First-principles data

Experimentally, V4O7 (P-1) has a formation enthalpy of -635 kcal/mol (298 K). Calculations on rhombohedral V4O7 in R3m, rhombohedral with PBE yield a formation enthalpy of -2.3 eV atom⁻¹.
Calculations on monoclinic Mg2Ta7H11 in C2/m, monoclinic with r2SCAN yield a calculated band gap of 0.0 eV.
Calculations on orthorhombic AgP3H6 in I212121, orthorhombic with r2SCAN yield a mass per unit volume of 2.03 g/cm3, an energy above the convex hull of competing phases of 34 meV atom⁻¹ and a cohesive energy per atom of 2.70 eV atom⁻¹.
Calculations on 2H-LiTaS2 with r2SCAN yield a mass per unit volume of 6.67 g/cm3, an energy above the convex hull of competing phases of -49 meV atom⁻¹ and a cohesive energy per atom of 5.31 eV atom⁻¹.
With r2SCAN+rVV10, we obtain for 1T-HfTe2 in P-3m1 a magnetic moment of 0.0 μB/atom.
Calculations on monoclinic Zn2BeO3 in Cc, monoclinic with PBE yield a formation enthalpy of -1.8 eV atom⁻¹.
As measured, BP (F-43m) has a cohesive energy of 5.04 eV per atom (heats of formation). As measured, BP (sphalerite, F-43m) has a density of 2.9 g/cm³ (low-temperature form). With r2SCAN, we obtain for wurtzite BP a mass per unit volume of 2.97 g/cm3, an energy above the convex hull of competing phases of 14 meV atom⁻¹ and a cohesive energy per atom of 5.26 eV atom⁻¹.
Calculations on tetragonal La2Cr2O3Se2 in I4/mmm, tetragonal with r2SCAN yield a calculated band gap of 0.1 eV.